According to r²SCAN+rVV10, the (110) surface of Nb2Co2GaSb (space group I-42d) (8.2 Å film) has a surface energy σ of 2.5 J/m².
According to PBEsol, BiAuSr(110) surface (space group No. 216) (d_slab = 10.0 Å) has a surface energy σ of 0.6 J/m².
According to HSE06, marcasite-type RuN2(100) surface (d_slab = 6.1 Å) (remark: doubtful: it includes the strain energy of another functional's geometry) has a surface energy σ of 2.9 J/m².
According to HSE03+SOC, Mo3WNb(110) surface (space group No. 107) (d_slab = 8.9 Å) (remark: doubtful: it includes the strain energy of another functional's geometry) has a surface energy σ of 3.2 J/m².
According to PBEsol, the (11-20) surface of MnSe (space group P63/mmc) (9.4 Å film) (remark: not the ground state) has a surface energy σ of 0.7 J/m².
According to PBEsol, the (001) surface of VNbO4 (space group C2/m) (6.2 Å film) has a surface energy σ of 0.8 J/m².
At the LDA level, the (11-20) surface of PbS (space group P63/mmc) (8.1 Å film) (remark: doubtful: it includes the strain energy of another functional's geometry) shows a surface energy σ of 0.4 J/m².
According to r²SCAN, Al2SiTe(110) surface (space group No. 122) (d_slab = 6.3 Å) has a surface energy σ of 0.8 J/m².
According to PET-OMAD-S (machine-learned potential), AlRh2Mg(110) surface (space group No. 123) (d_slab = 4.2 Å) has a surface energy σ of 2.0 J/m².
According to r²SCAN, the (100) surface of Ca2Zn3 (space group P4/mbm) (14.1 Å film) has a surface energy σ of 0.7 J/m².
At the r²SCAN level, IrSi(010) surface (space group No. 14) (d_slab = 15.9 Å) shows a surface energy σ of 2.2 J/m².
According to PET-OMat-S (machine-learned potential), Ga3RhCa(100) surface (space group No. 107) (d_slab = 10.5 Å) has a surface energy σ of 0.8 J/m².
According to HSE06, Ru6NbTi5(001) surface (space group No. 71) (d_slab = 13.0 Å) (remark: doubtful: it includes the strain energy of another functional's geometry) has a surface energy σ of 2.8 J/m².
At the r²SCAN level, Zn2MoHf2(100) surface (space group No. 65) (d_slab = 7.3 Å) shows a surface energy σ of 2.0 J/m².
At the vdW-DF-cx level, IrLa(10-10) surface (space group No. 194) (d_slab = 3.8 Å) (remark: doubtful: it includes the strain energy of another functional's geometry) shows a surface energy σ of 1.6 J/m².
At the LDA level, Ga4HgSb4Te(11-20) surface (space group No. 160) (d_slab = 8.7 Å) (remark: doubtful: it includes the strain energy of another functional's geometry) shows a surface energy σ of 0.5 J/m².